{"compound": "gas-phase reaction GeCl3(OMe) → GeCl3 + OMe", "method": "PBE0-D3(BJ)", "Ge-O distance to the leaving ligand in the reactant [Å]": 1.738, "total Wiberg-Mayer bond order to the leaving ligand": 0.81, "relaxed force constant of the bond that breaks [N/m]": 429, "Bader charge on the leaving ligand in the reactant [e]": -0.57, "electronic dissociation energy to unrelaxed fragments [kJ/mol]": 355}
{"compound": "gas-phase reaction Ge(OMe)4 → Ge(OMe)3 + OMe", "method": "PBE0-D3(BJ)", "Ge-O distance to the leaving ligand in the reactant [Å]": 1.749, "total Wiberg-Mayer bond order to the leaving ligand": 0.78, "relaxed force constant of the bond that breaks [N/m]": 413, "Bader charge on the leaving ligand in the reactant [e]": -0.62, "electronic dissociation energy to unrelaxed fragments [kJ/mol]": 388}